Q: What does BEEF-vdW give for a neutral Ge-on-Pd antisite in PtPdGe4 (R-3m) (24-atom cell, from the pure elements) (remark: doubtful: it includes the strain energy of another functional's geometry)?
A: The formation energy E_f is 1.80 eV.

Q: What does DFT (PBEsol) give for a neutral missing Ta atom in Mn2 Si1 Ta1 (Fm-3m, no. 225) (32-atom supercell, referenced to the pure elements)?
A: The formation energy E_f is 2.70 eV.

Task: estimate the PET-OMat-S (machine-learned potential) result for a neutral La-on-Co antisite defect in Co1 La1 Sb2 (P4/nmm, no. 129) (32-atom supercell, referenced to the pure elements).
Answer: formation energy E_f 1.82 eV

Task: estimate the DFT-LDA result for a neutral Hf self-interstitial in B2 Bi1 Hf3 (P6_3/mmc, no. 194) (36-atom supercell, referenced to the pure elements) (remark: doubtful: it includes the strain energy of another functional's geometry).
Answer: formation energy E_f 4.29 eV

Task: estimate the r2SCAN meta-GGA result for a neutral missing Zn atom in Hf1 Ti1 Zn2 (Fm-3m, no. 225) (32-atom supercell, referenced to the pure elements).
Answer: formation energy E_f 1.97 eV

Q: What does HSE06 hybrid DFT give for a neutral Ga vacancy (12-fold site) in ScZnGa5 (P4/mmm) (28-atom cell, from the pure elements) (remark: doubtful: it includes the strain energy of another functional's geometry)?
A: The formation energy E_f is 0.24 eV.

Task: estimate the HSE06 hybrid DFT result for a neutral Pt vacancy in IrPtGe2 (P21/m) (32-atom cell, from the pure elements) (remark: doubtful: it includes the strain energy of another functional's geometry).
Answer: formation energy E_f 2.22 eV

Task: estimate the PET-OMat-S (machine-learned potential) result for a neutral missing Au atom in Au1 Ge1 Na1 (Imm2, no. 44) (24-atom supercell, referenced to the pure elements).
Answer: formation energy E_f 1.15 eV

Task: estimate the DFT (PBEsol) result for a neutral missing Al atom in Al1 O1 Sr3 (Pm-3m, no. 221) (40-atom supercell, referenced to the pure elements).
Answer: formation energy E_f 0.73 eV

Q: What does r2SCAN meta-GGA give for a neutral missing Zn atom (next to 12 Zn) in V1 Zn7 (Fm-3m, no. 225) (vanadium-rich, 32 atoms/cell) (remark: doubtful: the cells may be in different spin or electronic states, so their differences needn't come from the stated change)?
A: The formation energy E_f is -0.15 eV.

Q: What does r2SCAN meta-GGA give for a neutral interstitial B atom in Pd1 Ta2 (P4/nmm, no. 129) (tantalum-rich, 24 atoms/cell)?
A: The formation energy E_f is 0.44 eV.

Q: What does SCAN+rVV10 give for a neutral missing O atom (site 2 of 3) in Ge1 O8 Sn3 (C222, no. 21) (36-atom supercell, referenced to the pure elements) (remark: doubtful: it includes the strain energy of another functional's geometry)?
A: The formation energy E_f is 4.28 eV.